Computed values

At the PBE+SOC level, A15 Nb<sub>3</sub>Ir (remark: doubtful: the k-mesh, or the interpolation on it, may be too coarse) shows a density of states within about 0.2 eV of the Fermi level of 0.688 states/eV per atom.
According to PBEsol, Sn<sub>4</sub>ZnSe<sub>5</sub> (I4/mmm) (at a pressure of 3 GPa) has a change in volume of -5.276 %.
At the PET-OMat-S (machine-learned potential) level, YNbFe<sub>4</sub> (F-43m) shows a volume of 14.5 Å³/atom.
According to MACE-MPA-0 (machine-learned potential), magnesium silicon nitride (P-6m2) has an energy of formation of -0.54 eV/atom.
At the PET-MAD-S 1.6 (machine-learned potential) level, NbAs2 (C2/m) (started as C2) shows a shear modulus (Hill average) of 72.76 GPa, a Young's modulus (Hill average) of 179.2 GPa and an energy relative to the C2/m structure of 0.00 meV/atom.
At the PBEsol level, clinopyroxene magnesium metagermanate (+1.2% [001] uniaxial strain) shows a hole mass (harmonic mean over directions) of 2.027 m_e, an energy relative to the unstrained cell of 0.845 meV/atom and a uniaxial stress, positive in tension of 2.475 GPa.
At the HSE06 level, cobalt aluminum oxide spinel (+2.4% (001) biaxial strain) shows a net moment of 0.00 μB/atom.
At the r2SCAN level, GeSi3O8 (C2/m) shows a hole mass (harmonic mean over directions) of 1.259 m_e.
At the rev-vdW-DF2 level, Pb5Ge3O8 (Cm) shows a mean distance from the Pb site to its 4 nearest neighbours of 2.422 Å.
At the LDA level, SnGe<sub>3</sub>SSe<sub>3</sub> (Pm) shows a mean electron mass of 0.32 m_e.
According to PBE, ZrSn<sub>2</sub>N<sub>4</sub> (Pm) has a mean electron mass of 0.22 m_e.
According to HSE06@PBE, ordered WS<sub>0.25</sub>Se<sub>1.75</sub> (Pm) ([010], [001] shear strain component = +2.4%) has a calculated smallest direct gap of 1.547 eV.
At the PBEsol level, Ce<sub>2</sub>MnN<sub>2</sub>Cl<sub>2</sub> (I4/mmm) shows a density of states within about 0.2 eV of the Fermi level of 1.469 states/eV per atom, a spin polarisation near the Fermi level of 59.25 % and a largest spin moment on one atom of 0.492 μB.
According to r2SCAN, Si3Ge2Sn (Imm2) (-2.4% biaxial strain in the (001) plane) has an energy relative to the unstrained cell of 12.84 meV/atom and a mean in-plane stress, positive in tension of -3.752 GPa.
At the MACE-MPA-0 (machine-learned potential) level, Sc<sub>2</sub>YGaSiO<sub>8</sub> (Cm) (remark: without LO-TO splitting) shows a top optical phonon of 794 cm-1.
According to PET-MAD-S 1.6 (machine-learned potential), Al<sub>3</sub>SbAs<sub>2</sub> (I-4m2) has a bulk modulus of 61 GPa.
At the PET-OMAD-S (machine-learned potential) level, Ta<sub>2</sub>NbW<sub>3</sub> (Cmmm) (remark: without LO-TO splitting) shows a top optical phonon of 209 cm-1.
At the PBE0@PBE level, Na3Y3Se5S (Cm) shows a calculated band gap of 3.60 eV.
According to optB88-vdW, Pb<sub>2</sub>ZrNbO<sub>6</sub> (Pmm2) has a volume of 14.2 Å³/atom.
At the PBEsol level, Ge5SiN8 (R-3m) (-2.4% biaxial strain in the (0001) plane) shows a lattice constant a of 5.628 Å, a lattice constant c of 14.21 Å, a density of 6.432 g/cm³, a mean distance to the nearest neighbour of 1.880 Å, a shortest distance from Ge to its first shell of neighbours of 1.859 Å and a longest distance from Ge to its first shell of neighbours of 1.972 Å.
According to AM05, Ti<sub>3</sub>CoPd<sub>2</sub>Ge<sub>3</sub> (Amm2) (+1% [100] uniaxial strain) has a density of states within about 0.2 eV of the Fermi level of 0.773 states/eV per atom.
According to GFN1-xTB (tight binding), Al2PAs (Pmn21) has a volume of 21.4 Å³/atom.
At the PBEsol level, a sheet of MgI2 shows a calculated band gap of 3.62 eV.
At the PBE level, Cs<sub>2</sub>PbSnCl<sub>6</sub> (P4/mmm) ([110], [001] shear strain component = +2.25%) (remark: doubtful: the result may have an error that comes from the set-up or the analysis) shows a mean electron mass of 0.27 m_e.